First-principles data

When an O atom (bonded to 3 Ga; 3.10 Å from the defect) at interstitial H (charge -1; as a hydroxyl; nearest metals Ga at 2.5 Å, Ga at 2.5 Å, Ga at 2.6 Å, Ga at 2.6 Å and Ga at 2.9 Å) in amorphous In-Ga mixed oxide with a molar In-to-Ga ratio of 1:5 is calculated with HSE06 on r2SCAN geometries (remark: such values missed their lab check; a learned potential made the glass; metals trap two of the electrons, and in HSE06 such forms are almost never as stable as charge +1; includes a lasting rearrangement of the glass), the quadrupole coupling C_Q of ¹⁷O is 5.37 MHz.
We ran LAK on r2SCAN geometries on a Ga atom (bonded to 4 O; 3.88 Å from the defect) at an O vacancy with one H 3.7 Å away (charge -1; as H on metal; the missing O was bonded to 1 In and 2 Ga; the metals nearest to the vacant site are In at 1.5 Å, In at 2.0 Å, In at 2.4 Å, In at 3.3 Å and Ga at 3.3 Å) in amorphous In-Ga mixed oxide with a molar In-to-Ga ratio of 1:1 (remark: such values missed their lab check; a learned potential made the glass; it may ionize in a larger cell; metals trap two of the electrons, and in HSE06 such forms are almost never as stable as charge +1) and found that its quadrupole coupling C_Q of ⁷¹Ga is 26.0 MHz.
We ran rev-vdW-DF2//r2SCAN+rVV10 on the reaction PH3(g) → PH2* + H* (dissociative adsorption; PH2 goes to the Ga atom and H to the N atom) at two bonded surface atoms (bare Ga and bare N) on pristine (112̄0) facet of GaN (1.14 nm² cell) (remark: not checked against measurements) and found that its adsorption energy before reaction (negative if bound) is -0.91 eV and its reaction energy (from the separated reactants to the product) is -1.49 eV.
We ran PBEsol (partly with r2SCAN force constants) + T-matrix and Boltzmann transport on a Ni dopant on a Si site in 4H-SiC (4H polytype, hexagonal (h) Si site, charge -2, 2 unpaired electrons, no free-carrier scattering, averaged over directions) (remark: the same calculation in r2SCAN missed its lab check on dopants that give free carriers; the defect's scattering is probably a little low; leaves out scattering by the defect's spin or reorientation; from a small supercell, whose images affect the defect strongly; the force constants are rough; sensitive to a small gap between the defect's levels) and found that its lattice thermal conductivity at 300 K (1e17 defects/cm³) is 414 W/(m K), its lattice thermal conductivity at 300 K (1e18 defects/cm³) is 360 W/(m K), its lattice thermal conductivity at 300 K (1e19 defects/cm³) is 217 W/(m K) and its lattice thermal conductivity at 300 K (1e20 defects/cm³) is 72.6 W/(m K).
When gaseous HfPhCl3 (name: trichloro(phenyl)hafnium) is calculated with G0W0@ωB97X-D3(BJ)//ωB97X-D3(BJ) (remark: not checked against measurements), the binding energy of occupied level 13 (counted from the highest, with levels of like energy grouped) is 15.7 eV, the binding energy of occupied level 14 (counted from the highest, with levels of like energy grouped) is 17.4 eV, the binding energy of occupied level 15 (counted from the highest, with levels of like energy grouped) is 19.7 eV, the binding energy of occupied level 16 (counted from the highest, with levels of like energy grouped) is 23.7 eV, the binding energy of occupied level 17 (counted from the highest, with levels of like energy grouped) is 24.7 eV and the binding energy of occupied level 18 (counted from the highest, with levels of like energy grouped) is 26.5 eV.
We ran r2SCAN ΔSCF on a N interstitial complexed with a Sc dopant on an Al site in AlN (charge -3, atom: Al with 5 N at 1.92 to 2.04 Å, 1.9 Å from the defect) (remark: such values missed their lab check, which had only other elements) and found that its core-level Al 2p binding-energy shift (relative to the perfect crystal) is -1.86 eV, its initial-state part of the Al 2p shift (relative to the perfect crystal) is -1.71 eV and its final-state (screening) part of the Al 2p shift (relative to the perfect crystal) is -0.15 eV.
We ran DFT (r2SCAN) on Au at an interstitial site in C-type La₂O₃ (remark: this charge state isn't settled) and found that its distance from the Au atom to its nearest neighbour, O (charge +5) is 2.06 Å, its distance from the Au atom to its nearest neighbour, O (charge +4) is 2.06 Å, its distance from the Au atom to its nearest neighbour, O (charge -2) is 2.54 Å and its distance from the Au atom to its nearest neighbour, O (charge -3) is 2.55 Å.
We ran LC-ωPBE-D3(BJ)/SMD//B3LYP-D4 on the reaction of H₃O⁺(aq) with the Sc₂O₃ model cluster ScF₂(H₂O)-OSc(OH)₂(H₂O) that hydrolyzes the Sc–O bond (3 further explicit waters, etchant at 1 mol/L, hydrolysis) (remark: this method missed its lab check; includes the metal's uptake of water; the metal may hold too few waters; forms with a further bridge, which can be much lower, were left out) and found that its Gibbs energy of the reactant complex relative to the separated reactants (25 °C) is -120.9 kJ/mol and its Gibbs energy of the transition state relative to the separated reactants (Sc-O breaks, 25 °C) is -73.3 kJ/mol.
When wurtzite-structure AlN with 6.25% cation-site occupancy by hafnium and 2.08% charge-compensating metal-site vacancies ((0001) film at +1% biaxial strain, one quasi-random Al44Hf3N48 cell, lowest unconstrained path found for polarization reversal in 48 formula units) is calculated with DFT (PBEsol) (remark: not checked against measurements), the switching barrier is 74.7 meV per formula unit.
When an N atom (bonded to 2 C and Si) of intact adsorbed SiH2(NEt2)2 on bare NiSi(010), in the setting Pnma, whose b is the shortest axis (coverage 0.44 per nm²) is calculated with RPBE ΔSCF on r2SCAN+rVV10 geometries (remark: its lab check passed, but had no case like this; the thin slab distorts; the surface is metastable, as it has a lower form), the core-level N 1s binding energy (from the Fermi level, calibrated to one measured line) is 398.71 eV.
We ran HISS on a W vacancy near the interface of amorphous HfO2 on monolayer WSe2 (3.2 Å into the monolayer WSe2 from interface 2, at a site bonded to 6 Se, Fermi level at the VBM of monolayer WSe2, against bcc W) (remark: one site in one model; a broken-symmetry spin state; a hybrid's energy for a metal is a doubtful reference; not checked against measurements) and found that its formation energy (charge -2) is 6.78 eV.
We ran r2SCAN ΔSCF on r2SCAN+rVV10 geometries on an I atom (bonded to Ti, and to Al of the surface; I-Ti 2.88 Å, I-surface Al 2.61 Å) of intact adsorbed TiI4 on clean α-Al₂O₃(0001) slab (coverage 0.73 per nm²) (remark: not checked against measurements; partly dissociated, with a bond stretched by over 18%; at best metastable, as a reacted form is lower) and found that its core-level I 3d5/2 binding-energy shift (relative to I bonded to Ti in gaseous titanium tetraiodide) is -1.04 eV, its initial-state part of the I 3d5/2 shift (relative to I bonded to Ti in gaseous titanium tetraiodide) is -0.36 eV and its final-state (screening) part of the I 3d5/2 shift (relative to I bonded to Ti in gaseous titanium tetraiodide) is -0.68 eV.
We ran DFT (r2SCAN) on an O atom (bonded to 2 In and 1 Zn; 3.86 Å from the defect) at an O vacancy (charge 0; the missing O was bonded to 1 In, 1 Ga and 2 Zn; nearest metals Ga at 1.5 Å, Zn at 1.7 Å, Zn at 2.1 Å, In at 2.4 Å and Zn at 3.4 Å) in amorphous In-Ga-Zn oxide (In:Ga:Zn = 4:2:3) (remark: such values missed their lab check; a learned potential made the glass) and found that its quadrupole coupling C_Q of ¹⁷O is 5.85 MHz and its field-gradient asymmetry η is 0.48.
We ran transition-state theory on HSE06-D3(BJ)//r2SCAN+rVV10 with a ωB97M-V cluster correction on the reaction N-SiH(NMe2)2* + NH2 → N-SiH(NMe2)(NMeCH2)* + NH3 (hydrogen abstraction by a radical; following N-H* + SiH(NMe2)3 → N-SiH(NMe2)2* + HNMe2; the grafted Si is bonded to one NH of the surface) on (0001) surface of β-Si₃N₄ covered with NH₂ (6.0 nm⁻²) and NH (6.0 nm⁻²) (1.50 nm² cell) (remark: not checked against measurements; a lower path may exist) and found that its log10 of the rate of crossing the barrier in s⁻¹ (from the gas at 1 Torr, per free site, 100 °C) is 1.3, its log10 of the rate of crossing the barrier in s⁻¹ (from the gas at 1 Torr, per free site, 200 °C) is 1.7, its log10 of the rate of crossing the barrier in s⁻¹ (from the gas at 1 Torr, per free site, 300 °C) is 2.0 and its log10 of the rate of crossing the barrier in s⁻¹ (from the gas at 1 Torr, per free site, 400 °C) is 2.3.
When an Ir dopant on a C site in Si₂CN₄ [#41] is calculated with DD-RSH-CAM (remark: spin-orbit coupling matters here, and is left out; less sure for a partly filled d or f shell; the carriers may be the host's own; a charge may not be stable), the transition level above valence band (+2/+1) is 0.55 eV, the transition level below conduction band (+2/+1) is 6.91 eV, the transition level above valence band (-2/-3) is 6.19 eV, the transition level below conduction band (-2/-3) is 1.27 eV, the transition level above valence band (-3/-4) is 7.02 eV and the transition level below conduction band (-3/-4) is 0.44 eV.
We ran DFT (r2SCAN) on an O vacancy with added F near the interface of SiO2 on Si0.75Ge0.25(001) strained to Si (0.4 Å into the amorphous SiO2 from interface 1) (remark: one site in one model; not checked against measurements) and found that its binding energy (positive if bound) relative to a free F atom (charge +1 before and after) is 7.46 eV and its binding energy (positive if bound) relative to a free F atom (Fermi level at the VBM of Si0.75Ge0.25) is 4.56 eV.
We ran HSE06 on r2SCAN+rVV10 geometries on polar orthorhombic (Pca21) HfO2 with Sc on 12.5% of the cation sites and W on 6.25% of the cation sites (stress-free, one quasi-random Hf26Sc4W2O64 cell, lowest unconstrained path found for polarization reversal in 32 formula units) (remark: not checked against measurements) and found that its switching barrier is 29.2 meV per formula unit.
When a bilayer of GaSe-type Ga2SSe (S-Ga-Ga-Se from the bottom) on PtSe2 sliding from AbC AbbA to AbC BccB stacking (sites lettered from the bottom, anions in capitals, strained to a common lattice) is calculated with DFT (LDA) (remark: not checked against measurements), the lattice constant is 3.648 Å, the change in the electrostatic potential step (vacuum above minus below) is -112.2 mV, the switchable 2D polarization (half the magnitude of the change in the vertical dipole per area) is 0.497 pC/m, the sliding barrier (out of AbC AbbA stacking) is 26.07 meV per unit cell, the sliding barrier per area (out of AbC AbbA stacking) is 2.263 meV/Å² and the sliding barrier (out of AbC BccB stacking) is 14.08 meV per unit cell.
When the band of the bend of BH bonded to B and Si (mixed with the torsion of BH2 bonded to B; wag of BH2 bonded to B; the lower in wavenumber of 2 such; one mode per cell) at the reacting site after the step Si-H* + B2H6 → Si-B2H5* + H2 on Si(100)-(2×1)-H phase with all dimers doubly occupied as H–Si–Si–H (1.2 nm² cell) is calculated with DFT (PBEsol) (remark: not checked against measurements; the product may have lower forms), the infrared intensity (per cell, field normal to the surface) is 0.1 km/mol.
We ran HSE06 on r2SCAN geometries on an O atom (bonded to 3 Ga; 2.34 Å from the defect) at an O vacancy holding one H (charge +1; as H on metal; the missing O was bonded to 2 Ga and 1 Zn; nearest metals Ga at 2.1 Å, Zn at 2.3 Å, Ga at 2.4 Å, Ga at 3.0 Å and Zn at 3.2 Å) in amorphous Ga-Zn mixed oxide with a molar Ga-to-Zn ratio of 1:2 (remark: such values missed their lab check; a learned potential made the glass; includes a lasting rearrangement of the glass) and found that its quadrupole coupling C_Q of ¹⁷O is 5.74 MHz.
When a F dopant on an O site complexed with a Ca dopant on a La site in rhombohedral perovskite LaAlO₃ (in its lowest form at each charge) is calculated with hybrid DFT (HSE06) (remark: rough, as the host's stress is far from linear; depends on the cell's size; it may have changed its form; not checked against measurements), the change in formation energy at +1% strain under uniaxial stress along [100] in the most favourable orientation (charge 0) is 113 meV.
We ran ωB97M-V/SMD//B3LYP-D4 on the intermediate in the aqueous cleavage of the Si-O bond of Si-OH at a corner of the cage Si4O6, whose other corners bear H (a cluster model of SiO2) by F⁻ (3 further explicit waters, etchant at 1 mol/L, associative path; at this point: adduct) and found that its Si-O Wiberg bond order (bond to the leaving group) is 0.72, its intrinsic atomic orbital charge on the central Si is 1.90 e, its intrinsic atomic orbital charge on the leaving O is -0.86 e and its Si-F Wiberg bond order (new bond) is 0.51.
We ran ωB97X-D3(BJ) on the gas-phase ligand exchange NiCl2 + Al(N(CH3)2)3 → Ni(N(CH3)2)Cl + Al(N(CH3)2)2Cl and found that its Ni-N distance (new bond in the first product) is 1.77 Å, its Ni-N Mayer bond order (new bond in the first product) is 1.07, its Hirshfeld charge on the Ni in the first product is 0.34 e, its Al-Cl distance (new bond in the second product) is 2.10 Å, its Al-Cl Mayer bond order (new bond in the second product) is 1.13 and its Hirshfeld charge on the Al in the second product is 0.57 e.
We ran HSE06 on r2SCAN+rVV10 geometries on sphalerite-structure GaN:(Li,Ti) with 2.08 at.% Li and 4.17 at.% Ti relative to all cations (stress-free, one quasi-random Ga45Ti2LiN48 cell) (remark: not checked against measurements) and found that its energy relative to the wurtzite phase is 27.4 meV per formula unit.